{"compound": "4H-SiC", "space_group": "P63mc", "system": "vanadium (V, which isn't a vacancy) on Si's site next to a vacancy of C, on the hexagonal site of C and the hexagonal site of Si, net spin 1 μB at charge +2 and 2 μB at charge +1, in a metastable form at charge +2", "method": "HISS", "remark": "such values missed their lab check", "free-to-bound emission linewidth at 0 K (electron capture in charge state +2) [eV]": 0.39}